[DFT-r2SCAN] CaF2 [Fm-3m], interstitial tantalum, in the most stable geometry along its diffusion pathway (remark: the supercell may bias an open shell's anisotropy; not checked against measurements): minimum principal component of the elastic dipole tensor, charge state +2, Fermi level at the valence band maximum (positive for expansion) = 10.4 eV, second-largest principal value of the elastic dipole tensor Pij at q = +2 with the Fermi level at the valence band edge (positive sign for expansion) = 12.0 eV, highest elastic dipole principal value for the defect with charge +2, Fermi level at the top of the valence band (expansion positive) = 12.0 eV
[harmonic transition-state theory on optB88-vdW//rev-vdW-DF2] O split-off from the MoO2(acac)2 adsorbate, leaving MoO(acac)2* and O*, on Mo(110) precoated with 14.3 Al per square nanometre, 1.75 nm² cell, acac: acetylacetonate (remark: the same calculation in rev-vdW-DF2 missed its lab check on clean surfaces' barriers; no saddle, as the path falls straight to the products; may be too fast, as any rise to the separated fragments isn't counted): log10 of the forward rate constant in s⁻¹ at 200 °C = 11.5, log10 of the forward rate constant in s⁻¹ at 300 °C = 11.8, log10 of the forward rate constant in s⁻¹ at 400 °C = 12.0, log10 of the probability of reaction per surface impingement from the gas at 300 °C = 0.0